Simulation summary

We ran vdW-DF-C09 on Ca4PtAu (P4/mmm) and found that its elastic constant C33 is 87.70 GPa, its elastic constant C44 is 6.33 GPa, its Poisson's ratio (Hill average) is 0.371, its longitudinal speed of sound in a polycrystal is 3.442 km/s, its transverse speed of sound in a polycrystal is 1.559 km/s and its elastic Debye temperature is 171.0 K.
When V₇Ru (#139) is calculated with DFT-PBEsol, the elastic constant C33 is 337.3 GPa, the elastic constant C44 is 38.22 GPa, the Poisson's ratio (Hill average) is 0.380, the longitudinal speed of sound in a polycrystal is 6.338 km/s, the transverse speed of sound in a polycrystal is 2.789 km/s and the elastic Debye temperature is 399.8 K.
We ran DFT-PBEsol on Mg₂Sc₃Zr (#123) and found that its elastic constant C33 is 71.85 GPa, its elastic constant C44 is 54.48 GPa, its Poisson's ratio (Hill average) is 0.254, its longitudinal speed of sound in a polycrystal is 5.475 km/s, its transverse speed of sound in a polycrystal is 3.145 km/s and its elastic Debye temperature is 366.4 K.
When YIr₂GaSi (#129) is calculated with DFT-PBEsol, the elastic constant C33 is 242.3 GPa, the elastic constant C44 is 55.26 GPa, the Poisson's ratio (Hill average) is 0.367, the longitudinal speed of sound in a polycrystal is 4.707 km/s, the transverse speed of sound in a polycrystal is 2.157 km/s and the elastic Debye temperature is 282.1 K.